Relaxed structures from a DFT study of the As vacancy at the Ga core of the Frank partial of vacancy type in GaAs (F-43m)

They can include metastable forms and reference structures, such as a clean host or a free molecule. Learned potentials proposed many of the starting structures, and made any amorphous part.

The defect in the dipole's cell (As307Ga308, charge +1), relaxed in r2SCAN:
615
Lattice="21.3215 -21.2769 -1.8854 20.0624 21.2769 1.9412 0 0 16.0337" pbc="T T T"
Ga 26.27 -11.058 0.042
Ga 28.471 -7.622 0.019
As 33.03 -7.45 0.013
Ga 7.861 -6.644 0.044
Ga 35.243 -6.289 0.027
As 28.5 -5.203 0.032
As 7.914 -4.174 0.033
Ga 10.277 -3.618 -0.029
Ga 3.358 -2.958 0.031
As 3.504 -0.474 0.044
As 19.117 -18.335 0.092
Ga 21.502 -17.577 0.096
As 21.581 -15.116 0.075
Ga 23.937 -14.344 0.066
Ga 16.941 -14.097 0.078
As 23.954 -11.883 0.058
As 16.993 -11.633 0.072
Ga 19.34 -10.946 0.069
Ga 12.423 -10.402 0.077
As 26.247 -8.603 0.051
As 19.371 -8.496 0.068
As 12.44 -7.948 0.091
Ga 21.693 -7.753 0.061
Ga 14.808 -7.387 0.062
As 21.707 -5.308 0.062
As 14.846 -4.956 0.065
Ga 24.006 -4.539 0.057
Ga 17.191 -4.323 0.073
As 35.296 -3.726 0.058
Ga 37.685 -2.83 0.062
As 24.149 -2.108 0.054
As 17.248 -1.905 0.096
Ga 19.563 -1.171 0.077
Ga 26.433 -1.228 0.078
Ga 12.705 -0.593 0.101
As 37.746 -0.336 0.05
Ga 14.955 2.125 0.224
As 12.602 1.739 0.879
As 31.833 -4.259 1.83
Ga 9.469 7.556 1.798
As 7.357 6.175 1.946
As 14.083 7.668 1.931
As 9.524 10.013 1.891
Ga 11.665 11.334 1.91
Ga 27.459 -14.296 2.043
As 27.469 -11.795 2.048
Ga 29.676 -10.621 2.022
As 29.753 -8.158 2.019
Ga 31.901 -6.775 2.044
As 25.159 -5.328 2.044
As 4.505 -3.84 2.034
Ga 6.895 -3.17 2.036
Ga 34.004 -2.936 2.025
As 7.176 -0.657 2.027
As 34.095 -0.307 2.027
Ga 4.819 0.314 2.024
Ga 31.898 0.944 1.98
As 22.998 1.172 2.048
Ga 25.309 1.942 2.04
As 4.972 2.815 2.014
As 32.154 3.443 1.987
Ga 7.379 3.6 2.024
Ga 34.533 4.041 2.024
As 25.308 4.349 2.021
Ga 27.658 4.899 2.003
Ga 20.825 5.302 2.031
As 34.644 6.523 2.012
As 27.726 7.338 1.995
As 20.842 7.742 1.997
Ga 30.099 7.861 2.003
Ga 23.158 8.474 1.997
Ga 16.331 8.589 1.969
As 30.119 10.317 1.997
As 23.183 10.918 1.983
As 16.299 11.033 1.957
Ga 25.524 11.596 1.987
Ga 18.607 11.866 1.967
As 25.558 14.045 1.978
As 18.63 14.325 1.957
Ga 20.975 15.103 1.968
As 21.047 17.563 1.959
As 22.687 -18.407 2.104
Ga 17.941 -17.483 2.09
As 25.118 -15.151 2.072
As 18.06 -15.007 2.08
Ga 20.421 -14.276 2.08
As 20.47 -11.814 2.072
As 13.54 -11.333 2.07
Ga 22.805 -11.049 2.064
Ga 15.892 -10.712 2.075
As 22.822 -8.592 2.065
As 15.916 -8.263 2.077
Ga 25.128 -7.777 2.058
As 8.954 -7.57 2.055
Ga 18.262 -7.618 2.073
Ga 11.303 -6.962 2.065
As 18.292 -5.182 2.078
As 11.323 -4.479 2.072
Ga 20.607 -4.452 2.069
Ga 27.416 -4.384 2.061
Ga 13.732 -4.112 2.071
As 20.696 -2.016 2.068
As 27.71 -1.976 2.074
As 13.71 -1.717 2.081
Ga 23.007 -1.256 2.056
Ga 16.087 -1.069 2.089
Ga 38.978 0.465 2.059
As 16.258 1.323 2.1
Ga 18.526 2.097 2.069
As 18.536 4.528 2.05
Ga 13.992 5.272 2.133
As 11.571 4.744 2.545
As 12.748 1.5 3.394
As 10.848 6.879 3.674
Ga 29.567 -1.696 3.842
Ga 30.557 -3.881 3.937
Ga 12.886 8.29 3.913
As 12.874 10.727 3.928
As 15.124 14.268 3.939
As 12.443 -7.934 4.046
Ga 28.516 -7.603 4.024
As 28.517 -5.206 4.046
As 35.259 -3.729 4.025
Ga 3.356 -2.963 4.031
Ga 26.353 -1.275 4.017
As 3.509 -0.48 4.003
As 37.718 -0.347 4.048
Ga 1.176 0.398 3.999
As 30.547 0.496 3.994
Ga 35.373 0.524 4.032
As 26.395 1.114 4.05
Ga 15.042 2.121 4.036
As 35.621 3.053 4.023
Ga 3.756 3.649 4
As 28.733 4.102 4.036
As 21.916 4.45 4.041
Ga 31.12 4.459 4.012
Ga 24.224 5.185 4.042
As 31.208 6.922 4.005
Ga 33.567 7.486 4.017
As 24.269 7.615 4.002
As 17.432 7.787 3.994
Ga 26.611 8.261 3.98
Ga 19.731 8.587 4.002
As 26.638 10.698 3.984
As 19.741 11.037 3.98
Ga 29.01 11.247 3.998
Ga 15.115 11.783 3.954
Ga 22.07 11.793 3.985
As 22.114 14.25 3.975
Ga 24.47 14.963 3.984
Ga 17.453 15.128 3.955
As 17.509 17.599 3.957
Ga 19.882 18.403 3.959
As 19.985 20.878 3.951
As 19.112 -18.338 4.096
Ga 21.5 -17.58 4.105
As 21.58 -15.118 4.086
Ga 23.936 -14.344 4.078
Ga 16.941 -14.1 4.08
As 23.956 -11.88 4.069
As 16.994 -11.637 4.076
Ga 26.27 -11.048 4.052
Ga 19.34 -10.948 4.076
Ga 12.429 -10.387 4.058
As 26.279 -8.589 4.054
As 19.369 -8.499 4.076
Ga 21.69 -7.757 4.07
As 33.061 -7.46 4.055
Ga 14.807 -7.366 4.087
Ga 7.853 -6.64 4.06
Ga 35.256 -6.256 4.061
As 21.713 -5.314 4.068
As 14.837 -4.929 4.098
Ga 24.015 -4.549 4.052
Ga 17.187 -4.318 4.083
As 7.899 -4.167 4.065
Ga 37.624 -2.841 4.056
As 24.085 -2.118 4.08
As 17.251 -1.898 4.075
Ga 19.568 -1.163 4.065
Ga 12.711 -0.786 4.14
As 19.566 1.268 4.099
Ga 21.867 2.015 4.054
As 8.557 2.609 4.052
As 15.167 4.516 4.095
Ga 17.43 5.353 4.053
Ga 10.267 -3.643 4.179
Ga 8.251 0.107 4.152
Ga 11.03 3.09 4.26
As 10.355 -1.225 4.819
Ga 28.611 1.806 4.773
Ga 9.556 7.323 5.796
As 9.59 9.875 5.839
As 7.348 6.141 5.908
As 13.985 7.54 5.949
Ga 11.669 11.316 5.932
As 27.484 -11.812 6.043
Ga 29.712 -10.679 5.967
As 29.77 -8.201 6.007
Ga 31.875 -6.779 6.048
As 31.887 -4.266 5.981
As 4.468 -3.857 6.043
Ga 34.064 -2.944 6.038
As 27.766 -1.961 6.034
As 34.135 -0.332 6.035
Ga 4.673 0.335 6.032
Ga 31.945 0.875 5.999
Ga 25.23 1.901 6.039
As 4.957 2.817 6.003
As 32.157 3.41 6.01
Ga 7.381 3.595 6.024
Ga 34.526 4.031 6.02
As 25.344 4.331 6.028
Ga 27.671 5.053 6.018
Ga 20.808 5.293 6.046
As 34.646 6.516 6.02
As 27.709 7.449 6.007
As 20.851 7.736 6.004
Ga 30.104 7.876 6.004
Ga 16.241 8.527 5.987
Ga 23.165 8.476 6.005
As 30.128 10.33 6.003
As 23.182 10.918 5.993
As 16.268 10.994 5.967
Ga 25.528 11.576 5.996
Ga 18.582 11.846 5.979
As 25.556 14.031 5.992
As 18.613 14.31 5.966
Ga 20.961 15.093 5.974
As 21.042 17.556 5.965
As 22.698 -18.405 6.112
Ga 17.944 -17.477 6.093
As 25.136 -15.151 6.079
As 18.06 -15.001 6.086
Ga 20.421 -14.271 6.086
Ga 27.493 -14.318 6.054
As 20.473 -11.809 6.08
As 13.531 -11.309 6.075
Ga 22.808 -11.043 6.072
Ga 15.892 -10.723 6.079
As 22.836 -8.585 6.069
As 15.917 -8.28 6.079
Ga 25.146 -7.769 6.056
As 8.969 -7.578 6.061
Ga 18.259 -7.623 6.08
Ga 11.353 -7.091 6.078
As 25.163 -5.318 6.055
As 18.29 -5.189 6.082
As 11.409 -4.664 6.087
Ga 20.605 -4.459 6.071
Ga 27.423 -4.385 6.051
Ga 13.744 -4.007 6.105
Ga 6.835 -3.171 6.066
As 20.659 -2.025 6.084
As 13.858 -1.563 6.148
Ga 22.969 -1.262 6.078
Ga 16.206 -1.023 6.096
As 6.928 -0.641 6.087
Ga 38.972 0.459 6.053
As 22.948 1.164 6.06
As 16.055 1.382 6.144
Ga 18.39 2.116 6.087
As 18.505 4.543 6.079
Ga 13.895 5.089 6.081
As 12.111 3.44 6.391
Ga 28.623 1.823 7.248
As 10.385 -1.188 7.346
As 10.704 6.863 7.853
Ga 12.821 8.214 7.948
As 12.86 10.679 7.947
As 17.493 17.604 7.949
Ga 28.533 -7.64 8.026
As 28.523 -5.229 8.047
As 7.914 -4.175 8.05
Ga 30.552 -3.887 8.008
Ga 10.278 -3.618 7.988
Ga 3.353 -2.96 8.047
Ga 29.551 -1.703 7.957
Ga 26.387 -1.232 7.994
Ga 8.337 0.204 7.967
Ga 1.174 0.4 8.031
As 30.548 0.489 8.001
Ga 35.38 0.536 8.031
As 26.417 1.145 8.035
As 35.625 3.06 8.023
Ga 3.775 3.65 8.007
As 28.739 4.113 8.002
As 21.922 4.45 8.045
Ga 31.124 4.481 7.998
Ga 24.227 5.185 8.014
As 31.21 6.938 8.009
Ga 33.566 7.505 8.015
As 24.268 7.615 8.014
As 17.434 7.793 7.993
Ga 26.608 8.264 8.031
Ga 19.733 8.586 7.999
As 26.635 10.698 8.012
As 19.735 11.035 7.988
Ga 29.006 11.243 8.006
Ga 15.096 11.768 7.966
Ga 22.064 11.788 7.994
As 22.098 14.244 7.985
As 15.125 14.258 7.96
Ga 24.453 14.95 7.99
Ga 17.45 15.132 7.968
Ga 19.873 18.405 7.963
As 20.001 20.882 7.955
As 19.118 -18.33 8.097
Ga 21.505 -17.573 8.106
As 21.585 -15.112 8.089
Ga 23.942 -14.339 8.079
Ga 16.946 -14.091 8.089
As 23.965 -11.877 8.071
As 16.997 -11.629 8.087
Ga 26.284 -11.052 8.051
Ga 19.343 -10.944 8.083
Ga 12.424 -10.401 8.093
As 26.285 -8.593 8.055
As 19.373 -8.495 8.082
As 12.44 -7.947 8.108
Ga 21.695 -7.754 8.072
Ga 14.807 -7.386 8.079
As 33.053 -7.442 8.069
Ga 7.861 -6.645 8.06
Ga 35.256 -6.251 8.08
As 21.712 -5.309 8.074
As 14.845 -4.955 8.082
Ga 24.015 -4.549 8.054
Ga 17.189 -4.323 8.087
As 35.269 -3.72 8.062
Ga 37.634 -2.837 8.063
As 24.121 -2.115 8.076
As 17.243 -1.904 8.114
Ga 19.555 -1.168 8.096
Ga 12.705 -0.591 8.118
As 3.504 -0.475 8.059
As 37.722 -0.344 8.058
As 19.568 1.262 8.061
Ga 21.866 2.016 8.061
As 8.591 2.817 8.052
As 15.102 4.543 8.133
Ga 17.382 5.36 8.088
Ga 14.953 2.135 8.244
Ga 10.734 4.354 8.174
As 12.599 1.742 8.895
Ga 9.467 7.562 9.812
As 9.527 10.021 9.903
Ga 11.669 11.341 9.944
Ga 29.679 -10.647 10.044
Ga 27.404 -4.417 10.04
As 31.933 -4.278 10.035
As 4.505 -3.84 10.048
Ga 34.07 -2.846 10.046
As 7.176 -0.656 10.043
As 34.095 -0.256 10.044
Ga 4.819 0.315 10.039
Ga 38.98 0.47 10.05
Ga 31.888 0.998 10.001
Ga 25.303 1.945 10.046
As 4.972 2.816 10.029
As 32.161 3.479 10.019
Ga 7.379 3.601 10.039
Ga 34.543 4.054 10.015
As 25.304 4.351 10.039
Ga 27.649 4.913 10.03
Ga 20.825 5.304 10.048
As 7.358 6.177 9.961
As 34.65 6.533 10.019
As 27.725 7.347 10.02
As 14.069 7.694 9.97
As 20.842 7.743 10.014
Ga 30.1 7.862 10.015
Ga 23.158 8.475 10.015
Ga 16.323 8.6 9.993
As 30.12 10.319 10.013
As 23.183 10.919 10.001
As 16.284 11.045 9.985
Ga 25.525 11.594 10.008
Ga 18.596 11.871 9.99
As 25.559 14.043 9.996
As 18.614 14.328 9.984
Ga 20.963 15.102 9.989
As 21.04 17.562 9.972
As 22.685 -18.404 10.118
Ga 17.966 -17.463 10.1
As 25.117 -15.151 10.088
As 18.069 -14.992 10.094
Ga 20.43 -14.268 10.094
Ga 27.458 -14.301 10.059
As 20.475 -11.807 10.086
As 27.466 -11.8 10.065
As 13.542 -11.333 10.086
Ga 22.811 -11.046 10.077
Ga 15.894 -10.711 10.091
As 22.831 -8.589 10.074
As 15.916 -8.262 10.093
As 29.754 -8.183 10.052
Ga 25.141 -7.783 10.059
As 8.954 -7.571 10.072
Ga 18.263 -7.618 10.087
Ga 11.303 -6.963 10.082
Ga 31.884 -6.813 10.094
As 25.144 -5.33 10.064
As 18.292 -5.182 10.091
As 11.323 -4.48 10.089
Ga 20.605 -4.452 10.079
Ga 13.731 -4.111 10.088
Ga 6.895 -3.17 10.052
As 20.691 -2.016 10.085
As 27.767 -1.985 10.065
As 13.708 -1.715 10.099
Ga 22.997 -1.25 10.073
Ga 16.084 -1.068 10.107
As 22.995 1.176 10.066
As 16.256 1.324 10.116
Ga 18.523 2.099 10.086
As 18.536 4.529 10.067
Ga 13.987 5.293 10.162
As 11.568 4.757 10.57
As 12.745 1.503 11.409
As 10.841 6.896 11.695
Ga 30.38 -3.886 11.825
As 35.279 -3.705 12.046
Ga 3.359 -2.961 12.045
Ga 26.357 -1.247 12.011
As 3.509 -0.478 12.018
Ga 1.176 0.401 12.01
As 30.572 0.494 12.028
Ga 35.435 0.601 11.995
As 35.643 3.103 12.024
Ga 3.755 3.649 12.015
Ga 31.123 4.483 12.033
As 31.209 6.937 12.026
Ga 33.572 7.486 12.03
As 24.271 7.614 12.02
As 17.433 7.787 12.009
Ga 12.869 8.327 11.956
Ga 26.614 8.256 12.009
Ga 19.731 8.587 12.019
As 26.64 10.694 12.006
As 12.84 10.778 11.995
As 19.741 11.037 11.996
Ga 29.011 11.246 12.015
Ga 15.099 11.793 11.989
Ga 22.07 11.793 12.002
As 15.098 14.278 11.997
As 22.114 14.251 11.99
Ga 24.471 14.964 12
Ga 17.438 15.132 11.99
As 17.502 17.603 11.952
Ga 19.879 18.404 11.972
As 19.985 20.879 11.961
As 19.117 -18.325 12.115
Ga 21.506 -17.578 12.123
As 21.58 -15.116 12.103
Ga 23.936 -14.348 12.095
Ga 16.946 -14.098 12.098
As 23.949 -11.885 12.085
As 16.996 -11.635 12.093
Ga 26.261 -11.062 12.069
Ga 19.342 -10.947 12.092
Ga 12.43 -10.391 12.076
As 26.255 -8.605 12.07
As 19.371 -8.498 12.09
As 12.443 -7.937 12.063
Ga 21.692 -7.758 12.08
Ga 28.502 -7.669 12.057
Ga 14.807 -7.367 12.104
Ga 7.854 -6.64 12.076
Ga 35.202 -6.263 12.125
As 21.701 -5.313 12.082
As 28.446 -5.265 12.081
As 14.837 -4.93 12.115
Ga 23.999 -4.553 12.066
Ga 17.188 -4.32 12.099
As 7.899 -4.167 12.081
Ga 37.681 -2.822 12.069
As 24.098 -2.121 12.083
As 17.251 -1.9 12.092
Ga 29.504 -1.655 12.069
Ga 19.567 -1.164 12.084
As 37.748 -0.329 12.058
As 26.408 1.132 12.06
As 19.565 1.266 12.115
Ga 21.865 2.015 12.073
Ga 15.04 2.121 12.051
As 8.556 2.611 12.068
As 28.742 4.096 12.055
As 21.917 4.449 12.059
As 15.168 4.515 12.112
Ga 24.225 5.184 12.062
Ga 17.43 5.353 12.07
As 32.929 -7.317 12.224
Ga 10.267 -3.643 12.196
Ga 12.709 -0.783 12.157
Ga 8.25 0.108 12.168
Ga 11.027 3.094 12.277
As 10.354 -1.224 12.836
Ga 28.628 1.803 12.803
Ga 9.553 7.328 13.82
As 7.345 6.142 13.927
As 9.586 9.887 13.876
Ga 29.684 -10.706 14.002
Ga 4.671 0.336 14.049
As 4.955 2.818 14.02
As 32.167 3.436 14.032
Ga 7.379 3.595 14.041
Ga 34.546 4.035 14.044
As 25.348 4.325 14.046
As 34.65 6.519 14.039
As 27.714 7.424 14.034
As 13.986 7.537 13.964
As 20.854 7.734 14.019
Ga 30.102 7.879 14.026
Ga 16.244 8.522 14.003
Ga 23.167 8.475 14.022
As 30.127 10.331 14.021
As 23.185 10.917 14.008
As 16.273 10.987 13.983
Ga 11.625 11.407 14.011
Ga 25.53 11.577 14.013
Ga 18.584 11.843 13.996
As 25.558 14.032 14.007
As 18.621 14.309 13.983
Ga 20.967 15.095 13.989
As 21.045 17.558 13.977
As 22.695 -18.405 14.133
Ga 17.961 -17.466 14.121
As 25.13 -15.156 14.098
As 18.063 -14.994 14.107
Ga 20.423 -14.27 14.105
Ga 27.485 -14.328 14.074
As 20.47 -11.809 14.098
As 27.463 -11.826 14.067
As 13.531 -11.314 14.094
Ga 22.803 -11.047 14.09
Ga 15.891 -10.726 14.097
As 22.821 -8.59 14.086
As 15.918 -8.282 14.096
As 29.719 -8.236 14.06
Ga 25.128 -7.782 14.078
As 8.968 -7.577 14.078
Ga 18.261 -7.624 14.096
Ga 11.353 -7.092 14.095
As 25.118 -5.331 14.075
As 18.289 -5.189 14.1
As 11.409 -4.664 14.103
Ga 20.602 -4.458 14.091
Ga 27.365 -4.414 14.081
Ga 13.744 -4.008 14.121
As 4.469 -3.854 14.059
Ga 6.836 -3.17 14.083
Ga 34.597 -2.576 14.074
As 20.672 -2.025 14.097
As 27.71 -1.983 14.059
Ga 22.988 -1.264 14.099
Ga 16.206 -1.027 14.111
As 6.927 -0.641 14.104
As 34.232 -0.148 14.053
Ga 38.988 0.475 14.073
Ga 31.927 0.924 14.052
As 22.951 1.161 14.074
Ga 25.232 1.896 14.059
Ga 18.39 2.112 14.104
As 18.507 4.539 14.093
Ga 27.684 5.019 14.054
Ga 13.893 5.085 14.096
Ga 20.809 5.291 14.064
Ga 31.616 -6.571 14.231
As 13.857 -1.564 14.164
As 16.057 1.376 14.157
As 12.11 3.435 14.408
Ga 29.999 -2.032 15.347
Ga 28.652 1.725 15.278
As 10.384 -1.188 15.363
Ga 30.789 -4.418 15.517
As 10.703 6.86 15.871
Ga 8.336 0.203 15.984
As 30.566 0.293 16.001
Ga 3.773 3.647 16.026
As 28.759 4.04 16.027
Ga 31.127 4.484 16.026
Ga 24.229 5.18 16.033
As 31.207 6.938 16.029
Ga 33.567 7.498 16.039
As 24.269 7.611 16.03
As 17.441 7.785 16.005
Ga 12.819 8.209 15.958
Ga 26.61 8.26 16.047
Ga 19.738 8.583 16.013
As 12.863 10.677 15.96
As 26.636 10.695 16.027
As 19.743 11.032 16.001
Ga 29.006 11.244 16.025
Ga 15.103 11.756 15.98
Ga 22.07 11.788 16.008
As 15.14 14.247 15.967
As 22.106 14.244 15.998
Ga 24.457 14.953 16.005
Ga 17.464 15.132 15.981
As 17.515 17.608 15.969
Ga 19.894 18.409 15.98
As 20.009 20.885 15.972
Ga 1.173 0.401 16.054
Ga 35.428 0.586 16.125
As 26.415 1.144 16.051
As 19.571 1.26 16.077
Ga 21.87 2.013 16.08
As 8.588 2.817 16.068
As 35.642 3.09 16.063
As 21.923 4.447 16.062
As 15.108 4.53 16.14
Ga 17.386 5.354 16.103
Ga 10.732 4.349 16.187
